formula  symmetry  system  method  remark  result
SnHfS$_{2}$Se$_{2}$  P3m1  substitutional antimony impurity at the selenium site (next to 3 Hf), 25% Sb doping  DFT-PBEsol  -  calculated ε(lowest unoccupied) − ε(highest occupied) 0.000 eV
ordered WS$_{1.25}$Se$_{0.75}$  P3m1  neutral tungsten interstitial, 36-site supercell  DFT-r2SCAN  doubtful: the moment doesn't fit the electron count, so bands are partly filled on this k-mesh  calculated ε(lowest unoccupied) − ε(highest occupied) 0.000 eV
cuprite-type argentous oxide  Pn$\bar{3}$m  -  DFT (LDA)  -  calculated ε(lowest unoccupied) − ε(highest occupied) 0.113 eV
zinc-blende GaSb  F-43m  neutral Sb vacancy, 32-atom cell  r2SCAN+rVV10  -  calculated ε(lowest unoccupied) − ε(highest occupied) 0.000 eV
Ga$_{2}$NAs  P$\bar{4}$m2  neutral gallium-on-arsenic antisite, 32-site supercell  PBE+D3(BJ)  doubtful: the moment doesn't fit the electron count, so bands are partly filled on this k-mesh  calculated ε(lowest unoccupied) − ε(highest occupied) 0.000 eV
SnGe$_{3}$Si$_{8}$  P3m1  neutral germanium vacancy (site 1 of 3), 36-site supercell  DFT (LDA)  -  calculated ε(lowest unoccupied) − ε(highest occupied) 0.000 eV
ordered GaSe$_{0.75}$S$_{0.25}$  P3m1  substitutional lead impurity at the gallium site (site 3 of 4), 6.25% Pb doping  HSEsol  doubtful: a missing or small moment may come from starting with too little spin, or none  calculated ε(lowest unoccupied) − ε(highest occupied) 0.000 eV; M$_{tot}$ per cell 0.000 μ_B; largest local spin magnetic moment μ$_{spin}$ 0.000 μ_B
Ge2Si  P3m1  Ga substituting for Si (site 3 of 4), 8.33% Ga  GFN1-xTB (tight binding)  -  calculated ε(lowest unoccupied) − ε(highest occupied) 0.000 eV
HfTiO4  P21/m  neutral Hf vacancy, 24-atom cell  DFT-r2SCAN  doubtful  calculated ε(lowest unoccupied) − ε(highest occupied) 0.491 eV
half-Heusler TiCoSb  F-43m  neutral Ti vacancy, 24-atom cell  DFT-PBE  -  calculated ε(lowest unoccupied) − ε(highest occupied) 0.000 eV
LaOH  P4/nmm  substitutional arsenic impurity at the oxygen site, substitution level 1/8  DFT-HSE06  -  calculated ε(lowest unoccupied) − ε(highest occupied) 0.000 eV
RbSn2AsBr2  P-6m2  -  DFT-PBE  doubtful: the k-points may have missed a band edge, or a crossing of bands  calculated ε(lowest unoccupied) − ε(highest occupied) 0.108 eV